{"compound": "YB3O6", "space_group": "C2/c", "method": "r²SCAN+rVV10", "min. optical phonon freq. [cm-1]": 109, "highest phonon frequency at Γ with the non-analytical term correction [cm-1]": 1588, "summed width of the hyperbolic frequency windows [cm-1]": 785, "lowest IR-active phonon frequency [cm-1]": 166}
{"compound": "Br6CaPb2", "space_group": "P-62m", "method": "r²SCAN+rVV10", "min. optical phonon freq. [cm-1]": -20, "frequency of the highest phonon mode [cm-1]": 205}
{"compound": "zinc-blende silver(I) iodide", "method": "r²SCAN+rVV10", "min. optical phonon freq. [cm-1]": 104, "highest phonon frequency at Γ with the non-analytical term correction [cm-1]": 120, "Ag vibrational wavenumber (in phase with its own images) [cm-1]": 80}
{"compound": "PdPtGe2Se2", "space_group": "P21", "method": "r²SCAN+rVV10", "min. optical phonon freq. [cm-1]": 96, "highest phonon frequency at Γ with the non-analytical term correction [cm-1]": 272}